Relaxed structures from a DFT study of interstitial C at the 1/2⟨110⟩ 60° dislocation in Au (Fm-3m)

They can include metastable forms and reference structures, such as a clean host or a free molecule. Learned potentials proposed many of the starting structures, and made any amorphous part.

The defect in the perfect supercell (Au243C), relaxed in PBEsol with the first 33 atoms held:
244
Lattice="22.5026 0 1.4436 12.5015 21.2157 1.4436 0 0 8.6613" pbc="T T T"
Au 9.168 2.357 1.444
Au 7.501 7.072 1.444
Au 12.502 7.072 1.444
Au 8.334 4.715 2.887
Au 5.001 7.072 2.887
Au 10.001 7.072 2.887
Au 16.669 9.429 2.887
Au 26.67 9.429 2.887
Au 23.336 11.787 2.887
Au 9.168 2.357 4.331
Au 7.501 7.072 4.331
Au 12.502 7.072 4.331
Au 24.17 9.429 4.331
Au 20.836 11.787 4.331
Au 8.334 4.715 5.774
Au 5.001 7.072 5.774
Au 10.001 7.072 5.774
Au 16.669 9.429 5.774
Au 26.67 9.429 5.774
Au 23.336 11.787 5.774
Au 9.168 2.357 7.218
Au 7.501 7.072 7.218
Au 12.502 7.072 7.218
Au 24.17 9.429 7.218
Au 20.836 11.787 7.218
Au 8.334 4.715 8.661
Au 5.001 7.072 8.661
Au 10.001 7.072 8.661
Au 16.669 9.429 8.661
Au 26.67 9.429 8.661
Au 23.336 11.787 8.661
Au 24.17 9.429 10.105
Au 20.836 11.787 10.105
Au 2.499 0.002 1.439
Au 7.503 0.005 1.443
Au 12.495 0.003 1.443
Au 17.488 0.014 1.44
Au 4.171 2.358 1.441
Au 14.168 2.355 1.446
Au 19.151 2.449 1.41
Au 5.837 4.716 1.443
Au 10.832 4.716 1.444
Au 15.832 4.715 1.442
Au 17.499 7.085 1.442
Au 9.165 9.427 1.444
Au 14.17 9.418 1.447
Au 10.832 11.777 1.446
Au 15.839 11.779 1.445
Au 12.511 14.114 1.447
Au 14.192 16.484 1.439
Au 33.469 18.768 2.731
Au 0.011 0.012 2.888
Au 5.006 0.006 2.883
Au 10 0.004 2.887
Au 20.007 0.26 2.886
Au 1.674 2.362 2.887
Au 6.669 2.36 2.886
Au 11.667 2.36 2.887
Au 16.67 2.365 2.886
Au 21.708 2.454 2.883
Au 3.342 4.715 2.887
Au 13.333 4.713 2.887
Au 23.361 4.748 2.885
Au 18.328 4.753 2.887
Au 15.002 7.065 2.887
Au 20.005 7.094 2.887
Au 25.013 7.081 2.886
Au 6.666 9.426 2.887
Au 11.665 9.423 2.888
Au 21.671 9.438 2.887
Au 8.333 11.782 2.888
Au 13.338 11.769 2.887
Au 18.338 11.788 2.886
Au 28.338 11.78 2.885
Au 9.998 14.143 2.889
Au 15.009 14.133 2.886
Au 20.003 14.142 2.886
Au 24.991 14.136 2.884
Au 29.999 14.136 2.887
Au 11.693 16.464 2.884
Au 16.68 16.497 2.883
Au 21.664 16.5 2.885
Au 26.633 16.485 2.881
Au 31.661 16.488 2.882
Au 13.378 18.848 2.88
Au 28.24 18.846 2.857
Au 18.348 18.861 2.885
Au 23.325 18.859 2.885
Au 2.513 0.002 4.325
Au 7.503 0.007 4.329
Au 12.495 0.004 4.332
Au 17.487 0.012 4.339
Au 4.17 2.36 4.329
Au 14.168 2.356 4.328
Au 5.836 4.716 4.331
Au 10.832 4.717 4.33
Au 15.833 4.715 4.331
Au 20.841 4.755 4.337
Au 17.5 7.085 4.331
Au 22.509 7.086 4.332
Au 9.165 9.426 4.331
Au 14.17 9.417 4.328
Au 19.169 9.439 4.331
Au 10.831 11.777 4.33
Au 15.839 11.779 4.327
Au 25.831 11.775 4.33
Au 12.51 14.114 4.327
Au 17.508 14.141 4.328
Au 22.495 14.141 4.33
Au 27.479 14.111 4.331
Au 29.092 16.437 4.334
Au 14.191 16.484 4.327
Au 19.176 16.501 4.327
Au 24.149 16.494 4.33
Au 30.576 18.774 4.34
Au 15.863 18.86 4.321
Au 20.841 18.863 4.328
Au 25.793 18.853 4.332
C 32.458 19.466 4.318
Au 27.494 21.209 4.332
Au 19.151 2.449 4.36
Au 5.01 0.01 5.772
Au 9.999 0.004 5.774
Au 14.994 0.004 5.779
Au 20.01 0.005 5.777
Au 1.663 2.354 5.77
Au 6.67 2.362 5.774
Au 11.666 2.36 5.773
Au 16.662 2.358 5.778
Au 21.668 2.366 5.771
Au 3.335 4.714 5.772
Au 13.33 4.714 5.772
Au 18.323 4.747 5.786
Au 23.34 4.718 5.774
Au 15 7.067 5.774
Au 20.002 7.09 5.777
Au 25.006 7.073 5.775
Au 6.666 9.428 5.776
Au 11.665 9.422 5.774
Au 21.672 9.436 5.775
Au 8.331 11.783 5.777
Au 13.339 11.761 5.768
Au 18.335 11.788 5.774
Au 28.336 11.78 5.777
Au 10.002 14.129 5.776
Au 15.015 14.125 5.769
Au 20.003 14.143 5.774
Au 24.991 14.135 5.777
Au 29.999 14.133 5.779
Au 11.716 16.425 5.797
Au 16.69 16.498 5.768
Au 21.664 16.501 5.774
Au 26.631 16.482 5.781
Au 31.654 16.483 5.783
Au 13.422 18.838 5.792
Au 28.234 18.841 5.81
Au 18.356 18.864 5.764
Au 23.321 18.861 5.776
Au 33.459 18.761 5.913
Au 2.511 0.002 7.213
Au 7.503 0.006 7.217
Au 12.495 0.011 7.219
Au 4.17 2.36 7.213
Au 14.163 2.359 7.217
Au 19.168 2.365 7.215
Au 5.836 4.716 7.216
Au 10.832 4.716 7.218
Au 15.822 4.714 7.218
Au 20.834 4.724 7.215
Au 17.493 7.088 7.217
Au 22.504 7.074 7.216
Au 9.165 9.425 7.218
Au 14.169 9.42 7.218
Au 19.17 9.438 7.217
Au 10.83 11.77 7.218
Au 15.839 11.776 7.216
Au 25.836 11.784 7.219
Au 12.521 14.084 7.217
Au 17.507 14.142 7.216
Au 22.499 14.142 7.219
Au 27.5 14.141 7.221
Au 14.217 16.466 7.212
Au 19.175 16.503 7.216
Au 24.155 16.5 7.221
Au 29.159 16.499 7.223
Au 30.834 18.846 7.23
Au 15.899 18.859 7.213
Au 20.832 18.863 7.215
Au 25.796 18.863 7.234
Au 12.515 21.204 7.211
Au 0.011 0.017 8.648
Au 20.012 0.008 8.649
Au 18.323 4.749 8.648
Au 11.719 16.424 8.634
Au 13.422 18.835 8.624
Au 5.005 0.005 8.66
Au 9.999 0.004 8.66
Au 14.997 0.004 8.658
Au 1.677 2.363 8.654
Au 6.668 2.361 8.66
Au 11.666 2.36 8.663
Au 16.662 2.359 8.656
Au 21.669 2.367 8.656
Au 3.342 4.716 8.658
Au 13.329 4.714 8.663
Au 23.339 4.717 8.657
Au 14.999 7.069 8.662
Au 20.002 7.089 8.656
Au 25.006 7.072 8.659
Au 6.666 9.426 8.661
Au 11.665 9.423 8.663
Au 21.672 9.434 8.659
Au 8.331 11.783 8.661
Au 13.339 11.762 8.667
Au 18.336 11.788 8.661
Au 28.336 11.787 8.663
Au 10.001 14.129 8.664
Au 15.015 14.125 8.663
Au 20.003 14.143 8.66
Au 25.002 14.143 8.662
Au 30.005 14.148 8.664
Au 16.689 16.497 8.66
Au 21.663 16.501 8.66
Au 26.66 16.503 8.663
Au 31.684 16.49 8.664
Au 33.377 18.826 8.655
Au 18.357 18.864 8.664
Au 23.31 18.863 8.662
Au 28.327 18.86 8.664
Au 30.013 21.21 8.661
Au 20.842 4.756 10.096
Au 22.508 7.086 10.101
Au 19.169 9.438 10.103
Au 25.836 11.784 10.104
Au 17.508 14.14 10.104
Au 22.499 14.142 10.103
Au 27.501 14.141 10.104
Au 19.175 16.5 10.104
Au 24.154 16.5 10.101
Au 29.161 16.5 10.106
Au 15.863 18.859 10.102
Au 20.835 18.862 10.108
Au 25.798 18.862 10.091
Au 30.831 18.851 10.102
